Relaxed structures from a DFT study of WF6 adsorbed on Si-terminated tetragonal WSi2(112) precovered with 14.5 F per nm²

They can include metastable forms and reference structures, such as a clean host or a free molecule. Learned potentials proposed many of the starting structures, and made any amorphous part.

A slab (F24Si60W25), relaxed in rev-vdW-DF2 with the first 48 atoms held:
109
Lattice="12.8777 0 0 -3.2607 9.6582 0 0 0 27.5" pbc="T T F"
Si 3.079 3.092 6
Si 9.518 3.092 6
Si -0.154 6.311 6
Si 6.285 6.311 6
Si 3.051 9.531 6
Si 9.49 9.531 6
Si 5.51 2.3 6.67
Si 11.949 2.3 6.67
Si 2.276 5.519 6.67
Si 8.715 5.519 6.67
Si -0.957 8.739 6.67
Si 5.482 8.739 6.67
W 1.479 1.485 7.322
W 7.918 1.485 7.322
W 4.685 4.705 7.322
W 11.124 4.705 7.322
W 1.451 7.924 7.322
W 7.89 7.924 7.322
Si 3.887 0.671 7.973
Si 10.326 0.671 7.973
Si 0.654 3.89 7.973
Si 7.093 3.89 7.973
Si 3.86 7.109 7.973
Si 10.299 7.109 7.973
Si 3.085 3.098 8.643
Si 9.524 3.098 8.643
Si -0.148 6.317 8.643
Si 6.29 6.317 8.643
Si 3.057 9.537 8.643
Si 9.496 9.537 8.643
W 5.493 2.283 9.294
W 11.932 2.283 9.294
W 2.26 5.503 9.294
W 8.699 5.503 9.294
W -0.973 8.722 9.294
W 5.465 8.722 9.294
Si 1.462 1.468 9.946
Si 7.901 1.468 9.946
Si 4.668 4.688 9.946
Si 11.107 4.688 9.946
Si 1.435 7.907 9.946
Si 7.874 7.907 9.946
Si 3.893 0.676 10.616
Si 10.332 0.676 10.616
Si 0.66 3.896 10.616
Si 7.099 3.896 10.616
Si 3.866 7.115 10.616
Si 10.304 7.115 10.616
W 3.075 3.07 11.225
W 9.496 3.075 11.241
W 6.268 6.288 11.244
W -0.162 6.318 11.288
W 3.057 9.525 11.251
W 9.465 9.524 11.256
Si 5.48 2.268 11.883
Si 5.474 8.643 11.939
Si 2.239 5.512 12.015
Si -1.025 8.748 12.044
Si 11.882 2.254 12.088
Si 8.651 5.448 12.077
Si 7.896 1.46 12.432
Si 1.499 1.505 12.549
Si 11.091 4.695 12.52
Si 7.884 7.909 12.482
Si 4.641 4.657 12.577
Si 1.514 7.952 12.569
W 3.941 0.681 13.133
W 0.701 3.935 13.213
W 3.934 7.083 13.187
W 10.291 7.188 13.234
W 10.264 0.667 13.283
W 7.076 3.831 13.263
Si 3.04 3.004 13.765
Si 2.97 9.493 13.848
Si -0.376 6.12 13.856
Si 5.349 2.475 14.539
Si 5.638 5.697 14.509
Si 8.684 8.929 14.478
Si 8.533 2.191 14.56
Si 5.269 8.878 14.557
F 0.476 7.106 14.899
F -0.111 2.763 15.006
F -0.123 9.524 15.043
Si 11.22 2.092 15.113
Si 8.132 5.073 15.095
F 9.525 5.992 15.053
Si -1.545 8.609 15.06
F 2.79 6.141 15.194
F 0.806 0.356 15.284
F 7.122 6.533 15.311
F 10.499 3.557 15.372
Si 1.788 4.827 15.403
F 5.126 5.254 15.976
F 8.501 8.504 16.021
F 8.264 1.888 16.118
F 5.272 2.264 16.13
F 5.301 8.665 16.154
F 2.713 3.806 16.258
F -1.486 8.025 16.537
F 11.303 1.525 16.598
F 8.164 4.641 16.621
F 0.757 5.219 16.562
F 2.291 8.778 16.554
F 4.026 0.448 18.198
F 6.643 0.643 18.387
F 0.949 7.519 18.428
W 2.164 8.914 18.421
F 3.541 7.688 18.57
F 2.038 9.056 20.255

A slab (F24Si60W25), relaxed in rev-vdW-DF2 with the first 48 atoms held:
109
Lattice="12.8777 0 0 -3.2607 9.6582 0 0 0 27.5" pbc="T T F"
Si 3.079 3.092 6
Si 9.518 3.092 6
Si -0.154 6.311 6
Si 6.285 6.311 6
Si 3.051 9.531 6
Si 9.49 9.531 6
Si 5.51 2.3 6.67
Si 11.949 2.3 6.67
Si 2.276 5.519 6.67
Si 8.715 5.519 6.67
Si -0.957 8.739 6.67
Si 5.482 8.739 6.67
W 1.479 1.485 7.322
W 7.918 1.485 7.322
W 4.685 4.705 7.322
W 11.124 4.705 7.322
W 1.451 7.924 7.322
W 7.89 7.924 7.322
Si 3.887 0.671 7.973
Si 10.326 0.671 7.973
Si 0.654 3.89 7.973
Si 7.093 3.89 7.973
Si 3.86 7.109 7.973
Si 10.299 7.109 7.973
Si 3.085 3.098 8.643
Si 9.524 3.098 8.643
Si -0.148 6.317 8.643
Si 6.29 6.317 8.643
Si 3.057 9.537 8.643
Si 9.496 9.537 8.643
W 5.493 2.283 9.294
W 11.932 2.283 9.294
W 2.26 5.503 9.294
W 8.699 5.503 9.294
W -0.973 8.722 9.294
W 5.465 8.722 9.294
Si 1.462 1.468 9.946
Si 7.901 1.468 9.946
Si 4.668 4.688 9.946
Si 11.107 4.688 9.946
Si 1.435 7.907 9.946
Si 7.874 7.907 9.946
Si 3.893 0.676 10.616
Si 10.332 0.676 10.616
Si 0.66 3.896 10.616
Si 7.099 3.896 10.616
Si 3.866 7.115 10.616
Si 10.304 7.115 10.616
W 3.064 3.075 11.201
W -0.193 6.307 11.196
W 6.281 6.296 11.242
W 9.481 9.508 11.249
W 9.527 3.095 11.294
W 3.04 9.519 11.254
Si 2.253 5.52 11.947
Si 11.988 2.245 12.049
Si 5.469 2.303 11.978
Si 8.686 5.487 12.013
Si 5.436 8.688 11.999
Si -1.017 8.764 12.038
Si 7.84 7.881 12.496
Si 7.814 1.441 12.593
Si 1.54 1.523 12.565
Si 11.166 4.757 12.555
Si 1.403 7.885 12.717
Si 4.589 4.602 12.756
W 3.829 7.101 13.125
W 3.976 0.714 13.213
W 10.356 0.703 13.226
W 7.13 3.925 13.236
W 0.715 3.978 13.193
W 10.292 7.196 13.231
Si -0.225 6.324 13.735
Si 9.28 2.9 13.806
Si 3.041 3.05 13.802
Si 6.018 6.213 13.809
Si 3.101 9.432 13.839
Si 8.644 8.835 14.446
Si 8.575 0.141 14.978
Si 11.379 1.94 15.078
F -0.066 2.79 15.06
F 6.142 2.911 15.136
F 9.435 5.97 15.13
F 2.978 6.235 15.07
Si -1.567 8.531 15.131
F -0.026 9.187 15.104
F 10.472 3.476 15.175
Si 1.68 5.189 15.305
Si 4.997 1.702 15.365
Si 8.03 5.093 15.371
F 0.986 0.334 15.456
F 8.345 1.352 16.038
F 5.403 8.544 15.981
F 8.438 8.493 16.004
F 0.723 6.168 16.184
F 7.116 6.167 16.161
F 5.716 0.675 16.383
F 4.022 2.428 16.413
F 2.215 4.255 16.482
F -1.583 7.792 16.537
F 11.301 1.556 16.613
F 8.4 4.121 16.578
F 0.98 2.127 17.888
F 2.863 0.311 18.048
F -2.812 9.447 18.912
W 1.702 1.108 19.257
F 2.956 2.429 19.583
F 0.544 1.904 20.461
F 2.418 0.078 20.618

A slab (F24Si60W25), relaxed in rev-vdW-DF2 with the first 48 atoms held:
109
Lattice="12.8777 0 0 -3.2607 9.6582 0 0 0 27.5" pbc="T T F"
Si 3.079 3.092 6
Si 9.518 3.092 6
Si -0.154 6.311 6
Si 6.285 6.311 6
Si 3.051 9.531 6
Si 9.49 9.531 6
Si 5.51 2.3 6.67
Si 11.949 2.3 6.67
Si 2.276 5.519 6.67
Si 8.715 5.519 6.67
Si -0.957 8.739 6.67
Si 5.482 8.739 6.67
W 1.479 1.485 7.322
W 7.918 1.485 7.322
W 4.685 4.705 7.322
W 11.124 4.705 7.322
W 1.451 7.924 7.322
W 7.89 7.924 7.322
Si 3.887 0.671 7.973
Si 10.326 0.671 7.973
Si 0.654 3.89 7.973
Si 7.093 3.89 7.973
Si 3.86 7.109 7.973
Si 10.299 7.109 7.973
Si 3.085 3.098 8.643
Si 9.524 3.098 8.643
Si -0.148 6.317 8.643
Si 6.29 6.317 8.643
Si 3.057 9.537 8.643
Si 9.496 9.537 8.643
W 5.493 2.283 9.294
W 11.932 2.283 9.294
W 2.26 5.503 9.294
W 8.699 5.503 9.294
W -0.973 8.722 9.294
W 5.465 8.722 9.294
Si 1.462 1.468 9.946
Si 7.901 1.468 9.946
Si 4.668 4.688 9.946
Si 11.107 4.688 9.946
Si 1.435 7.907 9.946
Si 7.874 7.907 9.946
Si 3.893 0.676 10.616
Si 10.332 0.676 10.616
Si 0.66 3.896 10.616
Si 7.099 3.896 10.616
Si 3.866 7.115 10.616
Si 10.304 7.115 10.616
W 3.064 3.075 11.201
W -0.193 6.307 11.196
W 6.281 6.296 11.242
W 9.481 9.508 11.249
W 9.527 3.095 11.294
W 3.04 9.519 11.254
Si 2.253 5.52 11.947
Si 11.988 2.245 12.049
Si 5.469 2.303 11.978
Si 8.686 5.487 12.013
Si 5.436 8.688 11.999
Si -1.017 8.764 12.038
Si 7.84 7.881 12.496
Si 7.814 1.441 12.593
Si 1.54 1.523 12.565
Si 11.166 4.758 12.555
Si 1.403 7.885 12.717
Si 4.589 4.602 12.756
W 3.829 7.101 13.125
W 3.976 0.714 13.213
W 10.356 0.703 13.226
W 7.13 3.925 13.236
W 0.716 3.978 13.193
W 10.292 7.196 13.231
Si -0.225 6.324 13.735
Si 9.281 2.9 13.806
Si 3.041 3.05 13.802
Si 6.018 6.213 13.809
Si 3.1 9.432 13.839
Si 8.644 8.835 14.446
Si 8.574 0.141 14.977
Si 11.379 1.94 15.077
F -0.066 2.789 15.06
F 6.144 2.91 15.135
F 9.435 5.97 15.13
F 2.978 6.237 15.07
Si -1.567 8.531 15.132
F -0.026 9.188 15.104
F 10.472 3.476 15.174
Si 1.681 5.189 15.305
Si 4.997 1.702 15.365
Si 8.029 5.092 15.371
F 0.986 0.333 15.459
F 8.345 1.351 16.038
F 5.403 8.544 15.98
F 8.437 8.492 16.003
F 0.722 6.165 16.186
F 7.116 6.166 16.162
F 5.715 0.674 16.383
F 4.025 2.43 16.413
F 2.22 4.257 16.48
F -1.582 7.789 16.536
F 11.3 1.555 16.612
F 8.4 4.12 16.578
F 0.946 2.175 17.905
F 2.813 0.339 18.03
F -2.881 9.462 18.831
W 1.636 1.099 19.247
F 2.893 2.398 19.643
F 0.462 1.859 20.46
F 2.32 0.014 20.581

A slab (F18Si60W24), relaxed in rev-vdW-DF2 with the first 48 atoms held:
102
Lattice="12.8777 0 0 -3.2607 9.6582 0 0 0 27.5" pbc="T T F"
Si 3.079 3.092 6
Si 9.518 3.092 6
Si -0.154 6.311 6
Si 6.285 6.311 6
Si 3.051 9.531 6
Si 9.49 9.531 6
Si 5.51 2.3 6.67
Si 11.949 2.3 6.67
Si 2.276 5.519 6.67
Si 8.715 5.519 6.67
Si -0.957 8.739 6.67
Si 5.482 8.739 6.67
W 1.479 1.485 7.322
W 7.918 1.485 7.322
W 4.685 4.705 7.322
W 11.124 4.705 7.322
W 1.451 7.924 7.322
W 7.89 7.924 7.322
Si 3.887 0.671 7.973
Si 10.326 0.671 7.973
Si 0.654 3.89 7.973
Si 7.093 3.89 7.973
Si 3.86 7.109 7.973
Si 10.299 7.109 7.973
Si 3.085 3.098 8.643
Si 9.524 3.098 8.643
Si -0.148 6.317 8.643
Si 6.29 6.317 8.643
Si 3.057 9.537 8.643
Si 9.496 9.537 8.643
W 5.493 2.283 9.294
W 11.932 2.283 9.294
W 2.26 5.503 9.294
W 8.699 5.503 9.294
W -0.973 8.722 9.294
W 5.465 8.722 9.294
Si 1.462 1.468 9.946
Si 7.901 1.468 9.946
Si 4.668 4.688 9.946
Si 11.107 4.688 9.946
Si 1.435 7.907 9.946
Si 7.874 7.907 9.946
Si 3.893 0.676 10.616
Si 10.332 0.676 10.616
Si 0.66 3.896 10.616
Si 7.099 3.896 10.616
Si 3.866 7.115 10.616
Si 10.304 7.115 10.616
W 3.075 3.07 11.225
W 9.496 3.074 11.241
W 6.269 6.288 11.243
W -0.162 6.318 11.287
W 3.057 9.526 11.254
W 9.466 9.524 11.255
Si 5.481 2.268 11.884
Si 5.477 8.644 11.938
Si 2.24 5.512 12.014
Si -1.026 8.748 12.044
Si 11.883 2.255 12.087
Si 8.651 5.448 12.076
Si 7.897 1.459 12.435
Si 1.499 1.505 12.55
Si 11.091 4.695 12.52
Si 7.885 7.91 12.483
Si 4.642 4.657 12.576
Si 1.514 7.951 12.565
W 3.94 0.682 13.133
W 0.702 3.936 13.214
W 3.937 7.082 13.185
W 10.292 7.187 13.233
W 10.266 0.667 13.283
W 7.077 3.831 13.262
Si 3.039 3.005 13.766
Si 2.971 9.491 13.846
Si -0.375 6.121 13.856
Si 5.345 2.483 14.542
Si 5.64 5.698 14.508
Si 8.689 8.932 14.479
Si 8.538 2.195 14.56
Si 5.274 8.875 14.557
F 0.481 7.111 14.893
F -0.108 2.765 15.006
F -0.121 9.524 15.047
Si 11.224 2.094 15.114
Si 8.133 5.074 15.095
F 9.526 5.994 15.05
Si -1.541 8.606 15.061
F 2.79 6.147 15.193
F 0.804 0.352 15.28
F 7.121 6.534 15.309
F 10.501 3.559 15.372
Si 1.786 4.835 15.407
F 5.127 5.251 15.973
F 8.5 8.502 16.02
F 8.265 1.888 16.116
F 5.268 2.258 16.13
F 5.295 8.659 16.151
F 2.709 3.811 16.257
F -1.49 8.017 16.534
F 11.307 1.526 16.598
F 8.166 4.642 16.621
F 0.754 5.229 16.564
